First-principles data

LaNi2Pt3 [P6/mmm, no. 191]
functional: r2SCAN meta-GGA
rigidity modulus: 79 GPa
Young modulus: 207 GPa

Bi2NiMnO6 [C2/c]
functional: r2SCAN+U
rigidity modulus: 71 GPa
Young modulus: 182 GPa

Nb3CrFe2C [Fd-3m]
functional: r2SCAN meta-GGA
rigidity modulus: 119 GPa
Young modulus: 296 GPa

MgMo2B2 [Cmmm, no. 65]
functional: r2SCAN meta-GGA
rigidity modulus: 127.6 GPa
Young modulus: 309 GPa

hexagonal ScRuSi
functional: r2SCAN meta-GGA
rigidity modulus: 108 GPa
Young modulus: 267 GPa

Ti2NbCdC2 [P6_3/mmc, no. 194]
functional: r2SCAN meta-GGA
rigidity modulus: 89.1 GPa
Young modulus: 224 GPa

LaFeZn2Ga4 [P-4m2, no. 115]
functional: DFT (PBEsol)
rigidity modulus: 39 GPa
Young modulus: 102 GPa

Co13Ni10B6 [Fm-3m, no. 225]
functional: DFT (PBEsol)
rigidity modulus: 98 GPa
Young modulus: 261 GPa

CoIrBe2 [Fm-3m]
functional: r2SCAN meta-GGA
rigidity modulus: 114 GPa
Young modulus: 289 GPa

Y2Co3Zn14 [R-3m, no. 166]
functional: r2SCAN meta-GGA
rigidity modulus: 56 GPa
Young modulus: 143 GPa

CuSiF6·4H2O [P2_1/c, no. 14]
functional: r2SCAN+U+rVV10
rigidity modulus: 20 GPa
Young modulus: 49 GPa

FeGaAlRhO6 [Cm, no. 8]
functional: r2SCAN+U
rigidity modulus: 75 GPa
Young modulus: 199 GPa

CrRu [Pmma, no. 51]
functional: r2SCAN meta-GGA
rigidity modulus: 69 GPa
Young modulus: 185 GPa

AgF2 [Cmce]
functional: r2SCAN meta-GGA
rigidity modulus: 20 GPa
Young modulus: 54 GPa

Li4Mn2(CO3)3(O2)3 [R3c, no. 161]
functional: r2SCAN+U
rigidity modulus: 39 GPa
Young modulus: 98 GPa

Cu2Zn2MnSnO6 [Pm, no. 6]
functional: r2SCAN+U
rigidity modulus: 38 GPa
Young modulus: 105 GPa